{"formula": "ZrO2 with an amorphous structure", "case": "reaction Zr-O + NH3 → Zr-NH2 + H-O of one molecule with one Zr-O bond, for one 2.02 Å Zr–O bond chosen for its low-energy transition state, attacked Zr coordinated by 6 O, leaving O by 3 Zr, Zr–O–Zr angles 130° and 132° to that bond", "xc": "r²SCAN+rVV10", "remark": "barely checked against measurements; a learned potential made the glass; other bonds change too; probably about 0.2 eV too low, to judge by coupled cluster on molecules; the search is unsure in glasses with a metal; the attacked bond doesn't fully break", "energy of the transition state with respect to the separated reactants (free molecule and glass) [eV]": 0.53}
{"formula": "Sn-doped Si (Fd-3m, 7.7×10²⁰ cm⁻³, 1.56 at.% substitutional Sn)", "case": "non-SOC calculation, ordered array of neutral impurities, host at its undoped r2SCAN lattice constants", "xc": "HSE06 on r²SCAN geometries", "remark": "not checked against measurements", "number of delocalized host-band carriers per dopant atom": 0.00, "calculated host Eg without dopants [eV]": 1.142, "calculated Eg between filled and empty bands (doped supercell, sampled k-points) [eV]": 1.101}
{"formula": "zinc-blende Si0.5Ge0.5", "case": "silicon vacancy adjacent to fluorine in an interstitial position, ordered-alloy cell, N↑ − N↓ equivalent to 2 μB with defect charge -1 and 1 μB with defect charge -2", "xc": "r²SCAN", "remark": "the same atoms are lower as another defect; the spin is unsure; one charge would lose its carrier to a band; such values missed their lab check", "Franck–Condon relaxation energy in charge state -1 after a vertical transition from charge state -2 [eV]": 0.14, "HR factor, q = -1, starting at the q = -2 geometry": 10, "1D effective phonon energy ħΩ, charge -1, -1/-2 CCD [meV]": 14, "Franck–Condon relaxation energy in charge state -2 after a vertical transition from charge state -1 [eV]": 0.13, "HR factor, q = -2, starting at the q = -1 geometry": 9.6, "1D effective phonon energy ħΩ, charge -2, -1/-2 CCD [meV]": 13}
{"formula": "amorphous In-Ga oxide (In:Ga = 1:2)", "case": "In atom (neighbours O at 2.11, 2.16, 2.19, 2.19, 2.20 and 2.27 Å; nearest metal Ga at 3.12 Å; 2.08 Å from the defect) at an O vacancy (charge +2; the missing O was bonded to 2 In and 2 Ga; nearest metals In at 2.1 Å, Ga at 2.4 Å, Ga at 2.5 Å, In at 2.5 Å and Ga at 3.6 Å)", "xc": "LAK ΔSCF on r²SCAN geometries", "remark": "not checked against measurements; a learned potential made the glass; without the cell's charged background, about 0.2 eV higher per unit of positive charge", "In 3d core-level shift (CLS) from the mean In binding energy in the pristine film [eV]": -0.06}
{"formula": "a-InGaZnO4 model prepared by cooling at 3 K/ps", "case": "O atom (bonded to 3 In and 1 Ga; 3.76 Å from the defect) at an O vacancy (charge 0; the missing O was bonded to 2 In and 1 Ga; nearest metals Ga at 1.5 Å, In at 1.8 Å, In at 2.4 Å, Zn at 3.2 Å and Zn at 3.2 Å)", "xc": "HSE06 on r²SCAN geometries", "remark": "such values missed their lab check; a learned potential made the glass", "¹⁷O NMR quadrupolar coupling parameter C_Q [MHz]": -2.55}
{"formula": "C2H2 on Si-terminated tetragonal MoSi2(112) at an initial Si adatom coverage of 7.3 × 10¹⁴ cm⁻²", "case": "lateral cell area: 1.24 nm²", "xc": "optB88-vdW//rev-vdW-DF2", "remark": "the same calculation in rev-vdW-DF2 missed its lab check on clean surfaces; the surface itself rearranges; the layer rearranges into a lower form than its reference; the search may have missed a lower arrangement of the layer", "binding energy to the surface (negative if bound) [eV]": -2.52, "weakening of adsorption relative to the clean surface (positive if weaker) [eV]": -0.28}
{"formula": "amorphous Al2O3 film surface with an areal OH density of 7.2/nm²", "case": "reaction C3H4F3S* + H* → CF3C2H4SH at a full inhibitor layer of CF3C2H4SH (bound by CF3C2H4SH + OH* → C3H4SF3* + H2O; 2.7 per nm²), slab cell with a surface area of 1.11 nm²", "xc": "transition-state theory on HSE06-D3(BJ)//r²SCAN+rVV10", "remark": "r2SCAN+rVV10 missed its lab check on layers' densities and losses; one patch of a glass that a learned potential made; the loss may only thin the layer; the slab has a lower form", "log10 of net reaction events per site per second at 150 °C, disregarding competing reactions": 6.6, "log10 of net reaction events per site per second at 250 °C, disregarding competing reactions": 8.9, "log10 of net reaction events per site per second at 350 °C, disregarding competing reactions": 10.4, "log10 of net reaction events per site per second at 450 °C, disregarding competing reactions": 11.3}
{"formula": "glassy Ga2O3", "case": "Ga atom (with a share of the trapped electrons; neighbours O at 1.84, 1.89 and 1.94 Å; nearest metal Ga at 2.46 Å; 1.8 Å from the defect) at an O vacancy holding one H (charge -1; as H on metal; the missing O was bonded to 3 Ga; nearest metals Ga at 1.3 Å, Ga at 1.8 Å, Ga at 2.5 Å, Ga at 3.0 Å and Ga at 3.1 Å)", "xc": "r²SCAN", "remark": "such values missed their lab check; a learned potential made the glass; metals trap two of the electrons, and in HSE06 such forms are almost never as stable as charge +1", "C_Q(⁷¹Ga) [MHz]": -31.5, "EFG asymmetry parameter η": 0.19}